K4CuCl5 (potassium copper chloride) in No. 12 / r2SCANh / magnetization M 0.00 μB/atom
ScIrO4 in P21/c / r2SCAN+rVV10 / magnetization M 0.00 μB/atom
CaFeMoSb2(PO4)6 in P1 / r2SCAN+U / ρ_calc 3.63 g/cm^3 / formation energy with respect to competing phases 50 meV atom⁻¹
Sc5ZrN4 (scandium zirconium nitride) in No. 10 / r2SCAN+rVV10 / ΔEf -1.79 eV atom⁻¹
Zr(TeO3)2 in P21 / r²SCAN / shear modulus G 24 GPa / E-modulus 55 GPa
SnNb8O21 (tin niobium oxide) in No. 13 / r²SCAN / bulk elastic modulus 118 GPa
Y9N11 (yttrium nitride) in No. 123 / r²SCAN / bulk elastic modulus 112 GPa
MoZn intermetallic in No. 38 / r2SCAN+rVV10 / cell volume per atom 14.8 Å³/atom